formula, symmetry, system, functional, remark, configurational energy relative to the ordered P3m1 structure containing 40% unlike pairs [meV atom⁻¹]
TaNbSi₂C₄, "P3m1, No. 156", P3m1 atomic arrangement with 20% mixed pairs, LDA, doubtful: it includes the strain energy of another functional's geometry, -91.26
Cd₄SSe₂Te, "P3m1, No. 156", P3m1 atomic arrangement with 20% mixed pairs, PW91, doubtful: it includes the strain energy of another functional's geometry, 0.284
MgCd2ZnS4, P3m1, P3m1 order with 30% unlike pairs, PBEsol, -, 0.533
In₂GaAlN₄, "P3m1, No. 156", P3m1 atomic arrangement with 10% mixed pairs, PBE, doubtful: it includes the strain energy of another functional's geometry, 0.087
Sn₂S₂SeTe, "P3m1, No. 156", P3m1 atomic arrangement with 10% mixed pairs, LDA, doubtful: it includes the strain energy of another functional's geometry, 0.042
Sc₂InGaN₄, "P3m1, No. 156", P3m1 atomic arrangement with 10% mixed pairs, PBE0, doubtful: it includes the strain energy of another functional's geometry, -5.959
NbMoSe₂S₂, "P6̄m2, No. 187", -, PET-OMAD-S (machine-learned potential), doubtful: it includes the strain energy of another functional's geometry, 2.389
InGaAl₂P₄, "P3m1, No. 156", P3m1 atomic arrangement with 20% mixed pairs, MACE-MPA-0 (machine-learned potential), -, 4.167
Ga₂InAlP₄, "P3m1, No. 156", P3m1 atomic arrangement with 30% mixed pairs, PBE+D4, doubtful: it includes the strain energy of another functional's geometry, -1.746
Mg2CdZnO4, P3m1, P3m1 order with 10% unlike pairs, MACE-MPA-0 (machine-learned potential), -, 6.721
TaNbMo₂C₂, "P3m1, No. 156", P3m1 atomic arrangement with 30% mixed pairs, PBE, doubtful: it includes the strain energy of another functional's geometry, 3.975
Ga₂TeSe, "P3m1, No. 156", P3m1 atomic arrangement with 10% mixed pairs, PET-OMAD-S+D3(BJ) (machine-learned potential), -, 0.187